When a La-on-Hf substitution complexed with a Ta-on-Hf substitution in hafnium zirconium oxide HfZrO4 in Pc, monoclinic (polar orthorhombic phase, Hf and Zr in alternate (001) planes, charge +1, spin 1/2, about C1 symmetry, nucleus: Ta with 7 O at 1.87 to 2.27 Å, part of the defect, 3.75 Å from the atom with the most spin) is calculated with r2SCAN on HSE06 geometries (remark: transition-metal guests' couplings missed their lab check; a lower, rearranged state exists; the isotropic part lacks core polarization; in a test radical the isotropic part was over 25% off the all-electron value), the axial ¹⁸¹Ta hyperfine coupling b (A∥ = a + 2b) is -0.14 MHz.